Simulation summary

According to r2SCAN-D4/SMD//B3LYP-D4, the wet-etch step in which aqueous HF2⁻ breaks the Si-Ge bond of the SiGe cluster model SiH2(OH)-Ge(GeH3)3 (3 additional explicit H₂O, etchant at 1 mol L⁻¹, associative reaction path) (remark: this method missed its lab check; the change with temperature is unreliable; ωB97M-V's barriers for Ge and SiGe are far above those from measured etch rates) has a log10 of the Eyring rate per bond in s⁻¹ (80 °C, 1 mol/L of etchant) of 4.4.
According to LDA, perovskite SrZrO3 ((001) film at -1% biaxial strain, space group P21/m, pseudocubic axes a ≤ b, single domain at 0 K and fixed strain) (remark: not checked against measurements) has a lowest principal static permittivity of 26.6, a middle principal static permittivity of 30.9 and a highest principal static permittivity of 33.5.
At the transition-state theory on optB88-vdW//r2SCAN+rVV10 level, bis(ethylcyclopentadienyl)ruthenium adsorbed on a full inhibitor layer of aniline (bound by aniline → C6H6N* + ½ H2; 5.4 per nm²) on clean Cu(111) (lateral cell area 1.48 nm², under 10 Pa of gas) (remark: not checked against measurements; with estimated vibrations) shows a log10 of the equilibrium fractional coverage by the intact molecule, ignoring reactions (250 °C) of -9.2.
At the scalar-relativistic LDA level, an isolated pair of neutral In and Cs atoms (lowest electronic state found, head-on collision, by centre-of-mass energy) (remark: not checked against measurements) shows a distance of closest approach (at 1000 eV) of 0.737 Å and a distance of closest approach (at 3000 eV) of 0.531 Å.